First-principles data

Formula & Symmetry & Method & Result \\
\hline
tetragonal Cs$_2$NO$_8$I & I-4m2 & MACE-MPA-0 (machine-learned potential) & shear modulus (Hill average) 4.88 GPa; Young's modulus (Hill average) 12.74 GPa; elastic constant C11 19.65 GPa; elastic constant C12 6.63 GPa; elastic constant C13 6.75 GPa; elastic constant C33 18.61 GPa \\
RbNaF2 & P4/mmm & PBEsol & density 3.300 g/cm³; mean distance to the nearest neighbour 2.635 Å; mean distance from Na to its 6 nearest neighbours 2.641 Å; mean distance from Rb to its 6 nearest neighbours 2.641 Å \\